Simulation summary

formula & symmetry & functional & average volume per atom [Å³/atom] \\
\hline
potassium palladium selenide (K$_{2}$PdSe$_{2}$) & Immm & PBEsol & 26 \\